First-principles data

MoCu$_2$Ag (space group No. 123), in the unit cell of MoPt$_2$Ag
functional: HISS+SOC
D(E) averaged from about 0.2 eV below to about 0.2 eV above E$_F$: 0.411 states/eV per atom
Fermi-surface average of v$_F$: 4.347 10⁵ m/s

HfRhCuAl (space group F-43m)
functional: DFT-LDA
D(E) averaged from about 0.2 eV below to about 0.2 eV above E$_F$: 0.589 states/eV per atom
Fermi-surface average of v$_F$: 4.158 10⁵ m/s